Within DFT-HSE06, Nb3TiC2Sn2 (No. 156) is found to have a D(E) averaged from about 0.4 eV below to about 0.4 eV above E_F of 0.406 states/eV per atom. A neutral C-site vacancy (V_{C}) (site 1 of 2) in Zr8C3N2 (No. 12) (26 atoms per supercell) was studied in GAM, where its D(E) averaged from about 0.4 eV below to about 0.4 eV above E_F equals 0.526 states/eV per atom. Ni7RhAl8 (Fd-3m) (far pair) was studied in DFT-HSE06, where its D(E) averaged from about 0.4 eV below to about 0.4 eV above E_F equals 0.280 states/eV per atom. Neutral interstitial Li (Li_{i}) in CuPt-ordered InGaSb2 (No. 160) (28 atoms per supercell) was studied in DFT-r2SCAN, where its D(E) averaged from about 0.4 eV below to about 0.4 eV above E_F equals 0.173 states/eV per atom. A neutral Pt vacancy (site 1 of 3) in Ba2Pt4NiGe3 (P-4m2) (30-atom cell) was studied in DFT (LDA), where its D(E) averaged from about 0.4 eV below to about 0.4 eV above E_F equals 0.793 states/eV per atom. Ge3Sb2SeTe5 (P1) was studied in DFT (LDA) (remark: doubtful), where its D(E) averaged from about 0.4 eV below to about 0.4 eV above E_F equals 0.273 states/eV per atom. Within N12, Zr6IrSn2 (No. 189) is found to have a D(E) averaged from about 0.4 eV below to about 0.4 eV above E_F of 1.000 states/eV per atom. Within DFT-r2SCAN, neutral Ni on the Ti site (Ni_{Ti}) (15-fold site) in Ti10NiSnSb4 (No. 5) (32 atoms per supercell) is found to have a D(E) averaged from about 0.4 eV below to about 0.4 eV above E_F of 0.918 states/eV per atom. Within DFT-r2SCAN, a Ta substitutional on Ti (Ta_{Ti}) in TiMn3Ir2Al2 (No. 115) (substitution level 1/4) (remark: doubtful) is found to have a D(E) averaged from about 0.4 eV below to about 0.4 eV above E_F of 0.718 states/eV per atom, an electron spin polarization in an energy window around E_F of -46.45 %, a net magnetic moment of the simulation cell (spin only) of 37.7 Bohr magnetons and a largest single-site spin moment (m_max) of 3.480 Bohr magnetons. Within DFT-PBEsol, neutral Cu on the Al site (Cu_{Al}) (next to 11 Al, 2 Cu and 2 Pt) in IrPt2CuAl8 (No. 21) (36 atoms per supercell) is found to have a D(E) averaged from about 0.4 eV below to about 0.4 eV above E_F of 0.399 states/eV per atom. BaSr3Ni2O8 (No. 38) was studied in DFT-PBEsol, where its D(E) averaged from about 0.4 eV below to about 0.4 eV above E_F equals 0.931 states/eV per atom, its electron spin polarization in an energy window around E_F equals -25.57 %, its largest single-site spin moment (m_max) equals 0.303 Bohr magnetons and its mixing enthalpy with respect to I4/mmm Ba2NiO4 and I4/mmm Sr2NiO4 equals 8.240 meV/atom. Cu substituting for Au (8-fold site) in Y3MnAu5 (R-3) (1 in 20) was studied in optPBE-vdW, where its D(E) averaged from about 0.4 eV below to about 0.4 eV above E_F equals 0.636 states/eV per atom, its electron spin polarization in an energy window around E_F equals -11.73 %, its net magnetic moment of the simulation cell (spin only) equals 15.47 Bohr magnetons and its largest single-site spin moment (m_max) equals 3.790 Bohr magnetons. Within DFT-r2SCAN, NaTlSbCl6 (P312) is found to have a D(E) averaged from about 0.4 eV below to about 0.4 eV above E_F of 0.289 states/eV per atom. Within DFT-r2SCAN, a neutral La-site vacancy (V_{La}) in La2Pt2Pd4B (No. 139) (36 atoms per supercell) is found to have a D(E) averaged from about 0.4 eV below to about 0.4 eV above E_F of 0.270 states/eV per atom. Within HISS, Ca2RhPd3Ge4 (No. 115) is found to have a D(E) averaged from about 0.4 eV below to about 0.4 eV above E_F of 0.329 states/eV per atom. A Pb substitutional on Si (Pb_{Si}) in A15 trivanadium silicide (with 12.5% lead) was studied in r2SCAN+SOC, where its D(E) averaged from about 0.4 eV below to about 0.4 eV above E_F equals 1.070 states/eV per atom. A P substitutional on C (P_{C}) (next to 2 Mo, 1 Ti and 3 Zr) in Zr2TiMoC4 (No. 2) (substitution level 1/16) was studied in DFT-r2SCAN, where its D(E) averaged from about 0.4 eV below to about 0.4 eV above E_F equals 0.286 states/eV per atom. W substituting for Sn in RuSn2 (I4/mcm) (6.25% W) was studied in r2SCAN+rVV10, where its D(E) averaged from about 0.4 eV below to about 0.4 eV above E_F equals 0.542 states/eV per atom. Within DFT-r2SCAN, a neutral Ti-site vacancy (V_{Ti}) in TiFePd4 (No. 65) (36 atoms per supercell) (remark: doubtful) is found to have a D(E) averaged from about 0.4 eV below to about 0.4 eV above E_F of 0.635 states/eV per atom, an electron spin polarization in an energy window around E_F of -41.64 %, a net magnetic moment of the simulation cell (spin only) of 18.76 Bohr magnetons and a largest single-site spin moment (m_max) of 3.291 Bohr magnetons. A Pt substitutional on Fe (Pt_{Fe}) in Co2FeSi (No. 225) (with 25% platinum) was studied in DFT-HSE06, where its D(E) averaged from about 0.4 eV below to about 0.4 eV above E_F equals 0.132 states/eV per atom, its electron spin polarization in an energy window around E_F equals 81.74 %, its net magnetic moment of the simulation cell (spin only) equals 22 Bohr magnetons and its largest single-site spin moment (m_max) equals 3.334 Bohr magnetons. Within DFT-HSE06, Ta4B3Sn (No. 194) is found to have a D(E) averaged from about 0.4 eV below to about 0.4 eV above E_F of 0.198 states/eV per atom. Within DFT-r2SCAN, BaSi2 (Cmmm) is found to have a D(E) averaged from about 0.4 eV below to about 0.4 eV above E_F of 0.519 states/eV per atom. A Sn substitutional on Si (Sn_{Si}) (9-fold site) in ScRh3Si7 (No. 167) (substitution level 1/28) was studied in DFT-r2SCAN, where its D(E) averaged from about 0.4 eV below to about 0.4 eV above E_F equals 0.190 states/eV per atom. Within r2SCAN+SOC, an In substitutional on Mg (In_{Mg}) (site 2 of 3) in BaMg6Ag2 (No. 123) (with 4.17% indium) is found to have a D(E) averaged from about 0.4 eV below to about 0.4 eV above E_F of 0.465 states/eV per atom. A Ta substitutional on Zr (Ta_{Zr}) in HfZr2B6 (No. 191) (substitution level 1/12) was studied in DFT-HSE06, where its D(E) averaged from about 0.4 eV below to about 0.4 eV above E_F equals 0.101 states/eV per atom. Within DFT-r2SCAN, a neutral W-site vacancy (V_{W}) (site 2 of 2) in NbW4CrN6 (No. 187) (48 atoms per supercell) (remark: not the ground state) is found to have a D(E) averaged from about 0.4 eV below to about 0.4 eV above E_F of 0.452 states/eV per atom, an electron spin polarization in an energy window around E_F of 15.92 %, a net magnetic moment of the simulation cell (spin only) of 7.473 Bohr magnetons and a largest single-site spin moment (m_max) of 2.469 Bohr magnetons. A Li substitutional on Ga (Li_{Ga}) (8-fold site) in CaRhGa3 (No. 107) (substitution level 1/15) was studied in DFT-PBEsol, where its D(E) averaged from about 0.4 eV below to about 0.4 eV above E_F equals 0.491 states/eV per atom. Within DFT-HSE06, a Re substitutional on Hf (Re_{Hf}) in Hf2Ge (No. 140) (substitution level 1/16) is found to have a D(E) averaged from about 0.4 eV below to about 0.4 eV above E_F of 0.331 states/eV per atom. Ta12VMo11C4N12 (No. 107) was studied in r2SCAN+D3(BJ)-ATM, where its D(E) averaged from about 0.4 eV below to about 0.4 eV above E_F equals 0.413 states/eV per atom. A neutral Al-site vacancy (V_{Al}) (site 3 of 5) in Ca2AgAl7 (No. 99) (40 atoms per supercell) was studied in HSE12s, where its D(E) averaged from about 0.4 eV below to about 0.4 eV above E_F equals 0.247 states/eV per atom. Within rSCAN, Sr2PtCu3As4 (No. 115) is found to have a D(E) averaged from about 0.4 eV below to about 0.4 eV above E_F of 0.385 states/eV per atom. A Pb substitutional on Bi (Pb_{Bi}) in Pd3AuBi2Sb6 (No. 148) (substitution level 1/8) was studied in r2SCAN+SOC, where its D(E) averaged from about 0.4 eV below to about 0.4 eV above E_F equals 0.388 states/eV per atom.